First-principles data

With HSEsol, we obtain for RbLaHf2O6 [Amm2] a net magnetic moment μ of 0.00 Bohr magnetons per atom.